Simulation summary

Task: estimate the RPBE//rev-vdW-DF2 result for the reaction HCl* → Cl* + H* on Si/Ti-terminated C54-TiSi2(131) (axes a < b < c) (remark: probably too high; no saddle, as the path falls straight to the products; a reactant or product has no intact minimum).
Answer: energy of the proposed path's top relative to the gas-phase reactant -0.31 eV